DFT results

[transition-state theory on optB88-vdW//r²SCAN+rVV10 (no better than guessing on published processes)] bare Mo(110) versus β-Si3N4(0001) with 6.0 OH and 6.0 NH per nm², initial uptake of MoCl5 after the inhibitor ethanol (100 Pa; a layer with a one-molecule gap in each cell wherever it stays), precursor at 10 Pa (remark: r2SCAN+rVV10 missed its lab check on sticking probabilities; first steps on ideal surfaces, not a film's selectivity; the limits are for a further step that takes 1 s or no time; the slab has a lower form; this approach missed its lab check on selectivity; uptake on Mo(110) is rough; uptake on hydroxylated Si3N4 may be too high): lower limit of lg of the ratio of uptake rates, Mo(110) over hydroxylated Si3N4, at 250 °C = 0.0, upper-bound log₁₀ uptake-rate ratio, Mo(110)/hydroxylated Si3N4, at 250 °C = 4.1